First-principles data

## InGaAl3P5 (Imm2), (010) surface, 7.8 Å film
HSE06 results
calculated bandgap: 1.92 eV

## HfTi5Ga6 intermetallic (Immm), (001) facet, 11.9 Å slab
HSE06 results
calculated bandgap: 0.00 eV

## Sc3RhIn3Sn2 (P-62m), (10-10) surface, 19.0 Å film
HISS results
calculated bandgap: 0.00 eV

## LaZn2GaGe (Imm2)
HSE06 results
calculated bandgap: 0.00 eV

## La2Zr3Zn2 intermetallic (R3m), (11-20) facet, 12.7 Å slab
HSE12s results
calculated bandgap: 0.00 eV

## calcium copper indium silicide (Ca3CuIn3Si2) (P-62m), (10-10) facet, 18.7 Å slab
HSE03 results
calculated bandgap: 0.00 eV

## ZnBaSeS (P2/m)
HSE06 results
calculated bandgap: 3.09 eV

## Cs2Se, (010) film, about 10 Å thick, with K for the outermost Cs
HSEsol results
calculated bandgap: 2.55 eV

## Sc4InGa intermetallic (Amm2)
r2SCAN results
calculated bandgap: 0.00 eV

## Ga3NAsSb (Imm2)
HISS results
calculated bandgap: 0.00 eV

## Sr2Ag2In intermetallic (C2/c), (100) facet, 20.5 Å slab
HSE06 results
calculated bandgap: 0.00 eV

## InSnAu4Sb2Bi4 (Pm)
HSE06 results
calculated bandgap: 0.00 eV

## BaMg2AgGa intermetallic (I4mm), (100) facet, 4.7 Å slab
HSE06 results
calculated bandgap: 0.00 eV

## PrIrGe (Pnma)
r2SCAN results
calculated bandgap: 0.00 eV

## MgSbSe2I (C2/m)
r2SCAN results
calculated bandgap: 1.57 eV

## Sr2Ni3Pd3Sn intermetallic (P1)
HSE06 results
calculated bandgap: 0.00 eV

## Si3CN4 (Pm)
HSE06 results
calculated bandgap: 1.94 eV

## AgScTe2O8 (Cmmm), (010) facet, 3.6 Å slab
HSE06 results
calculated bandgap: 1.27 eV

## CaPdAuAg intermetallic (I-4m2), (100) facet, 8.3 Å slab
HISS results
calculated bandgap: 0.00 eV

## lanthanum palladium arsenide (La2PdAs) (Cmcm)
HSEsol results
calculated bandgap: 0.00 eV

## YPtAg intermetallic, film with its surfaces parallel to the (010) planes, thickness t ≈ 14 Å (ordered-cell indices), Lu substitution at the outermost Y sites
HSE06 results
calculated bandgap: 0.00 eV

## potassium lithium copper bromide (KLiCu2Br4) (I222), (001) facet, 12.5 Å slab
HSE06 results
calculated bandgap: 3.67 eV

## Si4AsN3O2 (P1)
HSE06 results
calculated bandgap: 4.41 eV

## WRu2Zn (P4/mmm)
PBEsol+DMFT results
calculated bandgap: 0.00 eV

## Zn3S2Te (P63mc), (10-10) facet, 6.8 Å slab
HSE03+SOC results
calculated bandgap: 1.33 eV

## SnCs2Cl4Br2 (I4/mmm)
HSE06 results
calculated bandgap: 3.48 eV

## Ra2TeF2 (I4/mmm), (100) surface, 8.9 Å film
r2SCAN results
calculated bandgap: 0.78 eV

## titanium copper silicide (Ti3Cu4Si2) (P-62m), (10-10) facet, 5.2 Å slab
HSE06 results
calculated bandgap: 0.00 eV

## manganese zinc nitride (MnZn2N3) (Cmc21), (100) facet, 4.7 Å slab
PBEsol results
remark: not the ground state
calculated bandgap: 0.00 eV

## CdBr2 (cadmium(II) bromide) (R-3m), nanosheet, 3-layer
HSE12s results
calculated bandgap: 4.36 eV

## Zr2Co2Al intermetallic (Immm), (100) facet, 8.0 Å slab
LDA results
calculated bandgap: 0.00 eV

## CaMg2Y3 intermetallic (P4/mmm), (110) facet, 5.3 Å slab
HSE06 results
calculated bandgap: 0.00 eV